Calculated properties

## hexagonal Y₂Mg₂Si₂Te in P6₃/mmc, hexagonal
r2SCAN+rVV10 results
formation energy: -0.8 eV per atom

## tetragonal VFePt₂ in P4/mmm, tetragonal
DFT (r2SCAN) results
formation energy: -0.5 eV per atom